Computed values

## SiO2(101) (α-cristobalite) terminated by 2.4 OH and 2.4 trimethylsilyloxy groups per nm², band of the Si-O stretch of OH bonded to Si (mixed with the motion of the slab's own bonds; one mode per cell) at the reacting site before the step O-H* + SiMe3(NMe2) → O-SiMe3* + HNMe2, 1.6 nm² per periodic cell
rev-vdW-DF2 results
remark: not checked against measurements; one of several forms of this termination
absolute IR intensity A per cell (E-field perpendicular to the surface): 10 km/mol